Crystal & Space group & Functional & Resistivity at 300 K [μΩ cm] \\
\hline
TiWAl & Cmcm & PBEsol & 34.1 \\